{"formula": "SrAgAs", "sg": "P63/mmc", "case": "-2.4% [1-100] uniaxial strain", "xc": "LDA", "mean transverse strain ε_trans [%]": 0.794}
{"formula": "Be3Hg2ZnTe6", "sg": "P3m1", "xc": "PET-MAD-S 1.6 (machine-learned potential)", "polycrystalline shear modulus in the Voigt-Reuss-Hill approximation [GPa]": 23.54, "modulus of elasticity (Hill average) [GPa]": 60.49, "c11 [GPa]": 73.43, "c12 [GPa]": 31.24, "c13 [GPa]": 26.81, "c33 [GPa]": 109.4}
{"formula": "CaCu5-type LaCo5", "case": "biaxially strained by +1% in the (0001) plane", "experimental value": "unstrained LaCo5 (CaCu5 type, P6/mmm): density = 8.05 g/cm³; unstrained LaCo5 (P6/mmm): a = 5.108, c = 3.95 Å (degassed, hydrogen removed)", "xc": "PBE", "a-axis lattice constant [angstrom]": 5.086, "unit-cell parameter c [angstrom]": 3.917, "D_calc [g/cm3]": 8.205, "average nearest-neighbour interatomic distance [angstrom]": 2.529, "min. Co–1NN distance [angstrom]": 2.448, "longest Co bond length in the first coordination shell [angstrom]": 2.543}
{"formula": "Zn2SSe", "sg": "P3m1", "xc": "Stillinger-Weber (force field)", "volume per atom [Å³/atom]": 21}